Computed values

[Stillinger-Weber (force field)] Zn6SeS2Te3 in P31m: softest optical mode frequency at q = 0 (negative if unstable) = 81.01 cm^-1
[PET-OMat-S (machine-learned potential)] VWN2 in P3m1: softest optical mode frequency at q = 0 (negative if unstable) = 94.10 cm^-1
[PET-OMat-S (machine-learned potential)] Ge2STe in Pm, -1.6% biaxial strain in the (001) plane: softest optical mode frequency at q = 0 (negative if unstable) = 66.30 cm^-1
[PBEsol] HgPbSeTe in R3m: softest optical mode frequency at q = 0 (negative if unstable) = 53.07 cm^-1